Simulation summary

r²SCAN run on CuCrSe4 (P21/c, No. 14) finished: net moment = 0.0 μB/atom
r²SCAN+U run on LiAc2MnO6 (Fm-3m, No. 225) finished: net moment = 0.2 μB/atom
r²SCAN run on MnCo (Pmm2, No. 25) finished: net moment = 1.7 μB/atom
r²SCAN run on EuNiIO6 (P312, No. 149) finished: net moment = 0.9 μB/atom
r²SCAN run on Mn4FeCo3 (Immm, No. 71) finished: net moment = 0.0 μB/atom
r²SCAN+rVV10 run on Ba2ThUS6 (P21/c, No. 14) finished: net moment = 0.2 μB/atom
r²SCAN run on Sr2IrPt3As4 (P-4m2) finished: net moment = 0.0 μB/atom
r²SCAN run on Sc3CSe (P21/m, No. 11) finished: net moment = 0.0 μB/atom
r²SCAN+U run on Li2NiRh2O6 (C2/m) finished: net moment = 0.0 μB/atom
r²SCAN run on Sc2Al (P63/mmc, No. 194) finished: net moment = 0.3 μB/atom
r²SCAN run on Au3O4 (P21/c, No. 14) finished: net moment = 0.1 μB/atom
r²SCAN+rVV10 run on C10H14CuN2O7S2 (P-1, No. 2) finished: net moment = 0.0 μB/atom